According to r2SCAN+rVV10, the reaction Si(NCO)4 → Si(NCO)3* + NCO* on bare Ru(0001) surface (1.01 nm² cell) has a dTS(Si–N) of the bond cleaved in the reaction of 2.09 Å, a lower bound on the imaginary frequency of the transition state of 109 1/cm and a zero-point correction to the activation energy measured from the separated reactants of -0.12 eV.